clean RuO$_2$(110) with adsorbed PH$_3$, not dissociated, surface concentration 0.85E14 cm-2 | r²SCAN+rVV10 (remark: the slab's magnetism is unchecked; the slab's magnetism is probably much exaggerated; at best metastable, as a reacted form is lower in r2SCAN+rVV10) | d$_{min}$(P_ads-Ru_surf) 2.37 angstrom | largest change in P-H bond length on adsorption -0.011 angstrom